Computed values

formula, space group, theory, formation energy [eV atom⁻¹]
ZnGaAl2, "P4/mmm, #123", r2SCAN+rVV10, 0.1
Sr3Pd, "Pnma, #62", r2SCAN, -0.3
HfTaCN, "R-3m, #166", r2SCAN, -1.2
Sn3W2O9, P-1, r2SCAN, -1.9
Ca5IBr4F5, "P4/n, #85", r2SCAN+rVV10, -3.3
KCaBrCl4, "Pna2_1, #33", HSEsol, -1.7
BaAg9, "C2/m, #12", PBEsol, 0.0
InAlN2, "Pna2_1, #33", r2SCAN+rVV10, -0.9
BaY4Ge3Si2O17, "P2_1/m, #11", HSE06, -2.9
Nb2Ru4CdSn, "I4_1/amd, #141", r2SCAN+rVV10, -0.3
WCo6Ga, "Fm-3m, #225", r2SCAN, 0.1
BaSr2As, "R-3m, #166", r2SCAN+rVV10, -0.8